Si(100)-(2×1) with every dimer capped by one OH and one H, the OH groups aligned on one side of the row, C atom (in C2H4; bonded to 2 H and C, and to Si of the surface; one of 2 alike) of reacted C2H4 (inserted into a surface Si-Si bond), surface concentration Γ = 0.85 nm⁻² | PBEsol ΔSCF on r²SCAN+rVV10 geometries (remark: not checked against measurements; other products may be lower) | core-level C 1s binding-energy shift (relative to C bonded to 2 H and C in gaseous C2H4) -2.31 eV
bare, unpassivated amorphous InGaZnO4, C atom (bonded to H, 2 C and Mg; one of 2 alike) of intact adsorbed MgCp2, surface concentration Γ = 0.86 nm⁻² | PBEsol ΔSCF on r²SCAN+rVV10 geometries (remark: its lab check passed, but had no case like this; one small patch, and a learned potential made the glass; partly dissociated, with a bond stretched by over 18%; at best metastable, as a reacted form is lower) | core-level C 1s binding energy (from the vacuum level of the adsorbate-free surface, calibrated to one measured line) 289.61 eV
(CH3)3CN* on Mo(321), surface cell area 1.67 nm² | r²SCAN+rVV10//rev-vdW-DF2 (remark: not checked against measurements) | mean formation energy per adsorbate (0.6 per nm², against CH4(g), NH3(g) and H2(g)) 1.02 eV | mean formation energy per adsorbate (1.2 per nm², against CH4(g), NH3(g) and H2(g)) 0.99 eV | mean formation energy per adsorbate (1.8 per nm², against CH4(g), NH3(g) and H2(g)) 1.00 eV | mean formation energy per adsorbate (2.4 per nm², against CH4(g), NH3(g) and H2(g)) 1.02 eV | mean formation energy per adsorbate (3.0 per nm², against CH4(g), NH3(g) and H2(g)) 1.13 eV | mean formation energy per adsorbate (3.6 per nm², against CH4(g), NH3(g) and H2(g)) 1.21 eV
hydroxylated low-cristobalite SiO2(101) with 4.9 non-geminal silanols per nm², etch step (*CH2)(*O)2SiF + CH3F(g) → (*O)2SiF2 + *CH2(CH3) (CH3F breaking the Si-C back bond; CH2 in place of one of the site's O neighbours), 1.63 nm² surface cell | ωB97M-V//r²SCAN+rVV10 with a CCSD(T) cluster correction (remark: not checked against measurements; the product probably lies well above its usual form) | reaction energy (from the separated reactants to the product) -1.10 eV
H2O_ads + O_ads → 2 OH_ads on the (0001) surface of ruthenium | harmonic transition-state theory on RPBE//rev-vdW-DF2 | log10 of the forward rate constant in s⁻¹ (200 °C, per site at unit coverages) 6.9 | log10 of the forward rate constant in s⁻¹ (300 °C, per site at unit coverages) 7.7 | log10 of the forward rate constant in s⁻¹ (400 °C, per site at unit coverages) 8.3 | log10 of the backward rate constant in s⁻¹ (300 °C, per site at unit coverages) 11.7
CH3CH2CO* dissociation to CH3CHCO* + H* at the (0001) surface of cobalt | rev-vdW-DF2 (remark: not checked against measurements) | reaction energy (each species adsorbed separately) 0.06 eV
a free-standing (010) film of 6 cation layers cut from monoclinic (P21/c) HfO2, with 1 × (O replaced by NH) on each face per 26 Å² cell | r²SCAN+rVV10 (remark: not checked against measurements) | polar displacement of the cations relative to the anions in the film's middle (in-plane magnitude) 0.053 Å | polar displacement of the cations relative to the anions in the film's middle (out-of-plane magnitude) 0.000 Å
gaseous Ga(vinyl)2⁻, singlet, anion of: divinylgallium | ωB97X-D3(BJ) | Hirshfeld charge on the Ga atom -0.14 e | Hirshfeld charge on each vinyl ligand -0.43 e
W(110)/m-HfO2(010)/W(110) stack with 5.6 extra O atoms per nm², O atom (bonded to 2 Hf at 1.99 Å with an angle of 109°; 2.0 Å from the defect's centre; 1.8 Å into the monoclinic HfO2(010) from the electrode's outer plane) at a W vacancy (in the electrode's outer plane) in a stack | r²SCAN ΔSCF (remark: atoms' shifts narrowly missed their lab check; one small model of the interface) | core-level O 1s binding-energy shift (relative to the same atom without the defect) -0.59 eV